Simulation summary

| compound | system | theory | result |
|---|---|---|---|
| Ti-doped polar orthorhombic ZrO2 (Pca2₁) with Ti on 6.25% of cation sites | (111) thin film under +2% biaxial strain, one quasirandom Zr30Ti2O64 supercell | r2SCAN+rVV10 | volume per cation site 34.42 Å³; mean polar displacement of the anions from their fluorite sites 0.237 Å; mean in-plane stress (positive if tensile) 5.0 GPa |
| polar orthorhombic (Pca21) Hf0.5Zr0.5O2 with Zn on 3.12% of the cation sites and compensating vacancies on 1.56% of the O sites | (111) thin film under -2% biaxial strain, one quasirandom Zr16Hf15ZnO63 supercell | r2SCAN+rVV10 | volume per cation site 32.81 Å³; mean polar displacement of the anions from their fluorite sites 0.284 Å; mean in-plane stress (positive if tensile) -7.7 GPa |
| wurtzite AlN with Y on 8.33% of the cation sites, with the dopants confined to every second basal plane | stress-free, Al44Y4N48 cell, uniform polarization reversal through the layered hexagonal structure | r2SCAN+rVV10 | volume per cation site (at the transition state) 20.67 Å³; c/a ratio (at the transition state) 1.279; calculated band gap (at the transition state) 3.14 eV |
| Al0.67Sc0.33N in the flat-layer P6_3/mmc-type hexagonal structure (planarity imposed), 16.7% of cation sites occupied by B | εxx = εyy = -1% referred to the wurtzite phase's (0001) plane, one SQS realization, Al24Sc16B8N48 | r2SCAN+rVV10 | volume per cation site 21.06 Å³; c/a ratio 1.504; mean in-plane stress (positive if tensile) -14.0 GPa |
| Ca and Zr co-doped wurtzite AlN (8.33% and 8.33% of cation sites, respectively) | zero stress, one Al40Ca4Zr4N48 SQS supercell, coherent switching path through the planar layered-hexagonal structure | r2SCAN+rVV10 | volume per cation site (at the transition state) 21.30 Å³; c/a ratio (at the transition state) 1.274; calculated band gap (at the transition state) 2.12 eV |
| Ti-doped polar orthorhombic Hf0.5Zr0.5O2 (Pca2₁) with Ti on 6.25% of cation sites | -3% biaxial strain relative to the polar phase's (001) plane, lowest-energy orientation for this phase, one Hf15Zr15Ti2O64 SQS cell | r2SCAN+rVV10 | volume per cation site 32.76 Å³; mean in-plane stress (positive if tensile) -4.6 GPa |
| wurtzite AlN with Mg on 16.7% of the cation sites and Ta on 8.33% of the cation sites | (0001) film at +1% biaxial strain, one quasi-random Al36Mg8Ta4N48 cell, lowest unconstrained path found for polarization reversal in 48 formula units | r2SCAN+rVV10 | volume per cation site (at the transition state) 22.45 Å³; c/a ratio (at the transition state) 1.565; calculated band gap (at the transition state) 2.30 eV |
| lanthanum-doped wurtzite AlN, 16.7% of cation sites, column-ordered along the c direction | stress: 0, cell: Al40La8N48, polarization switching: homogeneous, path: via layered hexagonal | r2SCAN+rVV10 | volume per cation site (at the transition state) 22.59 Å³; c/a ratio (at the transition state) 1.209; calculated band gap (at the transition state) 2.18 eV |